Within r²SCAN+D3(BJ), ordered In$_{0.3}$Ga$_{0.5}$Al$_{0.2}$P$_{0.6}$As$_{0.4}$ in #5 is found to have a hole effective mass (harmonic mean over directions) of 0.205 m₀.